antiperovskite Ca3OSn ((111) in-plane biaxial strain of +1.5%, no out-of-plane cell relaxation) was studied in B1WC, where its computed smallest direct gap equals 0.623 eV, its energy relative to the unstrained cell equals 4.194 meV/atom and its mean in-plane stress, positive in tension equals 2.270 GPa.
Within LDA, tetragonal HfOSe (space group P4/nmm) is found to have a computed smallest direct gap of 0.909 eV.
Within mBEEF, tetragonal Ba4ClSbTe2 (space group I4/mmm) is found to have a computed smallest direct gap of 1.249 eV.
Within r2SCAN, cubic indium sesquioxide ((111) in-plane biaxial strain of +3%, no out-of-plane cell relaxation) is found to have a computed smallest direct gap of 1.323 eV. Experiment gives unstrained In2O3 (cubic, Ia-3) a band gap of 2.8 eV (direct).
tetragonal ordered BaS0.5Te0.5 (space group P4/mmm) was studied in r²SCAN+D3(BJ), where its computed smallest direct gap equals 2.058 eV.
orthorhombic rubidium calcium chloride (RbCa2Cl5) (space group Immm) (+2.4% shear, axes [010] and [100]) was studied in DD-r²SCANH+SOC, where its computed smallest direct gap equals 8.067 eV.
Within PBEsol, monoclinic silver sodium indium iodide (Ag2NaInI4) (space group P2/m) (in the unit cell of K2NaInI4) is found to have a computed smallest direct gap of 1.951 eV.
Within rVV10, monoclinic SO3 (sulfuric anhydride) (space group P21/c) (under biaxial strain of +1% in the (010) plane) is found to have a computed smallest direct gap of 4.838 eV.
Within r2SCAN, rhombohedral magnesium calcium oxide (MgCaO2) (space group R-3m) is found to have a computed smallest direct gap of 5.207 eV.
cubic CaZrRhAl intermetallic (space group F-43m) was studied in HSE06, where its computed smallest direct gap equals 1.721 eV.
Within HSE06, orthorhombic CaB2O4 (calcium metaborate) (space group Cccm) is found to have a computed smallest direct gap of 7.356 eV.
Within HSE06, monoclinic francium indium sulfide (FrInS2) (space group C2/c) (remark: doubtful: it relaxed to a cell whose proportions differ from the given one's by over 8%) is found to have a computed smallest direct gap of 3.424 eV and a hole mass (harmonic mean over directions) of 1.536 m_e.
Within HSE06, monoclinic SrV2O6 (strontium metavanadate) (space group C2/m) (in the unit cell of BaV2O6) is found to have a computed smallest direct gap of 4.564 eV.
Within HSE06, rhombohedral ordered Mg0.2Cd0.4Hg0.4Te (space group R3m) ((0001) in-plane biaxial strain of +2%, no out-of-plane cell relaxation) is found to have a computed smallest direct gap of 0.709 eV.
Within HSE06, BaCaBiTaO6 (space group R3) is found to have a computed smallest direct gap of 4.094 eV.
Within TASK, tetragonal sodium mercury selenide (Na2HgSe2) (space group I4/mmm) ((001) in-plane biaxial strain of +1.6%, no out-of-plane cell relaxation) is found to have a computed smallest direct gap of 2.783 eV.